We ran rSCAN on CsTlTiF6 (P312) (remark: doubtful: it includes the strain energy of another functional's geometry) and found that its heat of formation is -3.21 eV per atom. When Ag2Cu2TiTe4 (I-42m) is calculated with r2SCAN, the heat of formation is -0.36 eV per atom. We ran r2SCAN on WRe2O8 (P-3m1) (remark: doubtful: it includes the strain energy of another functional's geometry) and found that its heat of formation is -1.68 eV per atom. We ran r2SCAN on ZnSi (Pnma) and found that its heat of formation is 0.32 eV per atom.